splitting of chemisorbed AlI₂ into adsorbed AlI and an iodine adatom on Al-terminated NiAl(100) was studied in harmonic transition-state theory on optB88-vdW//rev-vdW-DF2 (remark: the same calculation in rev-vdW-DF2 missed its lab check on barriers; an adsorbate has partly split), where its log10 of the forward rate coefficient in s⁻¹ at 200 °C equals 10.5, its log10 of the forward rate coefficient in s⁻¹ at 300 °C equals 10.7 and its log10 of the forward rate coefficient in s⁻¹ at 400 °C equals 10.9.
Within harmonic transition-state theory on r2SCAN+rVV10//rev-vdW-DF2, the reaction Ru(CH3)Cp(CO)2* → Ru(cyclo[CCHCHCHCH])(CH3)(CO)2* + H* on Ru(0001) precovered with 10.1 H per nm² (A = 1.59 nm²) (remark: the same calculation in rev-vdW-DF2 missed its lab check on clean surfaces' barriers; the search may have missed a lower arrangement of the layer; may be too fast, as any rise to the separated fragments isn't counted) is found to have a log10 of the forward rate coefficient in s⁻¹ at 200 °C of 9.7, a log10 of the forward rate coefficient in s⁻¹ at 300 °C of 10.3, a log10 of the forward rate coefficient in s⁻¹ at 400 °C of 10.7 and a log10 of the probability of reaction per impinging gas molecule at 300 °C, provided the layer does not block it of 0.0.
the splitting of surface-bound H₂O into surface-bound OH and one H adatom on Mo(110) with C6H5C2H5 preadsorbed at an areal density of 1.7 nm⁻² (1.75 nm² cell, PhEt: ethylbenzene) was studied in harmonic transition-state theory on r2SCAN+rVV10//rev-vdW-DF2 (remark: the same calculation in rev-vdW-DF2 missed its lab check on clean surfaces' barriers; the search may have missed a lower arrangement of the layer), where its log10 of the forward rate coefficient in s⁻¹ at 200 °C equals 9.2, its log10 of the forward rate coefficient in s⁻¹ at 300 °C equals 9.8, its log10 of the forward rate coefficient in s⁻¹ at 400 °C equals 10.2 and its log10 of the site-normalized backward rate constant in s⁻¹ at unit coverages, 300 °C equals -3.5.
Within harmonic transition-state theory on optB88-vdW//rev-vdW-DF2, the reaction Rh(EtCp)(chd)* + H* → Rh(chd)* + EtCpH* on Rh(100) (EtCpH: 1-ethylcyclopentadiene, chd: 1,3-cyclohexadiene) (remark: the same calculation in rev-vdW-DF2 missed its lab check on barriers; the path may rise further; only an estimate, as no saddle converged) is found to have a log10(kf/s⁻¹) at 200 °C, per site at unit coverages of 11.1, a log10(kf/s⁻¹) at 300 °C, per site at unit coverages of 11.5, a log10(kf/s⁻¹) at 400 °C, per site at unit coverages of 11.8 and a log10 of the site-normalized backward rate constant in s⁻¹ at unit coverages, 300 °C of -4.8.
Within harmonic transition-state theory on r2SCAN+rVV10//rev-vdW-DF2, the reaction IrCp(CO)2* → Ir(CO)2* + (Cp)* on Ir(100) (remark: the same calculation in rev-vdW-DF2 missed its lab check on barriers; an adsorbate's ring lies on the surface, and has nearly left its metal; it probably has a faster way to split) is found to have a log10 of the forward rate coefficient in s⁻¹ at 200 °C of 5.1, a log10 of the forward rate coefficient in s⁻¹ at 300 °C of 6.6 and a log10 of the forward rate coefficient in s⁻¹ at 400 °C of 7.6.
MoOI₂(ads) → MoI₂(ads) + O(ads) on tetragonal MoSi₂(110) (Mo/Si termination) was studied in harmonic transition-state theory on rev-vdW-DF2 (remark: this method missed its lab check on barriers), where its log10 of the forward rate coefficient in s⁻¹ at 200 °C equals 2.1, its log10 of the forward rate coefficient in s⁻¹ at 300 °C equals 4.0, its log10 of the forward rate coefficient in s⁻¹ at 400 °C equals 5.4 and its log10 of the site-normalized backward rate constant in s⁻¹ at unit coverages, 300 °C equals 7.5.
CF₂CCHCCF* → CCCHCCF₂* + F*, Al/Cu-terminated θ-CuAl₂(101) was studied in harmonic transition-state theory on optB88-vdW//rev-vdW-DF2 (remark: the same calculation in rev-vdW-DF2 missed its lab check on barriers; the surface itself rearranges), where its log10 of the forward rate coefficient in s⁻¹ at 200 °C equals 5.9, its log10 of the forward rate coefficient in s⁻¹ at 300 °C equals 7.2, its log10 of the forward rate coefficient in s⁻¹ at 400 °C equals 8.1, its log10 of the site-normalized backward rate constant in s⁻¹ at unit coverages, 300 °C equals -10.0 and its base-10 logarithm of the reactive sticking coefficient at 300 °C equals 0.0.
Within harmonic transition-state theory on optB88-vdW//rev-vdW-DF2, *CH₃NH₂ → *CH₃ + *NH₂ on the Si-terminated (110) facet of Mo₅Si₃ (remark: the same calculation in rev-vdW-DF2 missed its lab check on barriers; only an estimate, as no saddle converged) is found to have a log10 of the forward rate coefficient in s⁻¹ at 200 °C of -0.9, a log10 of the forward rate coefficient in s⁻¹ at 300 °C of 1.6, a log10 of the forward rate coefficient in s⁻¹ at 400 °C of 3.4, a log10 of the site-normalized backward rate constant in s⁻¹ at unit coverages, 300 °C of -8.0 and a base-10 logarithm of the reactive sticking coefficient at 300 °C of -6.0.
the reaction Al(CH3CH(CH2)CH3)3Cl* + ZrCpCl2* → Al(CH3CH(CH2)CH3)2Cl* + Zr(CH3CH(CH2)CH3)CpCl2* on Al-terminated D023-ZrAl3(110) was studied in harmonic transition-state theory on r2SCAN+rVV10//rev-vdW-DF2 (remark: the same calculation in rev-vdW-DF2 missed its lab check on barriers), where its log10(kf/s⁻¹) at 200 °C, per site at unit coverages equals -5.2, its log10(kf/s⁻¹) at 300 °C, per site at unit coverages equals -2.3, its log10(kf/s⁻¹) at 400 °C, per site at unit coverages equals -0.2 and its log10 of the site-normalized backward rate constant in s⁻¹ at unit coverages, 300 °C equals 0.0.
Within harmonic transition-state theory on r2SCAN+rVV10//rev-vdW-DF2, SiH₂OCH(CH₃)₂* → CH₃CH(CH₃)O* + SiH₂* on Si/Ti-terminated Ti₅Si₃(0001) (remark: the same calculation in rev-vdW-DF2 missed its lab check on barriers; run without spin, with rev-vdW-DF2's change with spin added; the program warned about an electronic state; the barrier may be too low, as DFT didn't follow the whole path) is found to have a log10 of the forward rate coefficient in s⁻¹ at 200 °C of 7.0, a log10 of the forward rate coefficient in s⁻¹ at 300 °C of 8.1, a log10 of the forward rate coefficient in s⁻¹ at 400 °C of 8.9 and a log10 of the site-normalized backward rate constant in s⁻¹ at unit coverages, 300 °C of -0.3.
Within harmonic transition-state theory on optB88-vdW//rev-vdW-DF2, Al(N(CH₃)₂)Cl₂* → Al(N(CH₃)₂)Cl* + Cl* on the Al/Ru-terminated RuAl(110) surface (remark: the same calculation in rev-vdW-DF2 missed its lab check on barriers) is found to have a log10 of the forward rate coefficient in s⁻¹ at 200 °C of 10.6, a log10 of the forward rate coefficient in s⁻¹ at 300 °C of 11.0, a log10 of the forward rate coefficient in s⁻¹ at 400 °C of 11.3, a log10 of the site-normalized backward rate constant in s⁻¹ at unit coverages, 300 °C of 12.3 and a base-10 logarithm of the reactive sticking coefficient at 300 °C of 0.0.
Within harmonic transition-state theory on r2SCAN+rVV10//rev-vdW-DF2, the Si₂H₆* → 2SiH₃* step on Si-terminated NiSi₂(111) + 15.6 Ni/nm² (A = 1.15 nm²) (remark: the same calculation in rev-vdW-DF2 missed its lab check on clean surfaces' barriers; the surface itself rearranges; an adsorbate has partly split) is found to have a log10 of the forward rate coefficient in s⁻¹ at 200 °C of 9.6, a log10 of the forward rate coefficient in s⁻¹ at 300 °C of 10.3 and a log10 of the forward rate coefficient in s⁻¹ at 400 °C of 10.8.